Computed values

Task: estimate the r2SCAN result for Pd on Si's site in ZrSiO4 [I41/amd].
Answer: palladium Bader net charge at a total defect charge of -4 0.19 e